the reaction Ti(N(CH3)2)2Cl2(g) + Si2Cl6(g) + 3 H2(g) → TiSi2(s) + 2 CH3NCH2(g) + 8 HCl(g) by ωB97M(2) with measured sublimation enthalpies and rev-vdW-DF2's formation energy of the solid (remark: the same calculation in ωB97M-V missed its lab check) => enthalpy of reaction at 298 K 7.99 eV
reaction 2 Ni(acac)2(g) + 1/2 Si2Cl6(g) + 31/2 H2(g) → Ni2Si(s) + 10 C2H4(g) + 3 HCl(g) + 8 H2O(g), acac: acetylacetonate by ωB97M(2) with measured sublimation enthalpies and rev-vdW-DF2's formation energy of the solid (remark: the same calculation in ωB97M-V missed its lab check) => enthalpy of reaction at 298 K 2.31 eV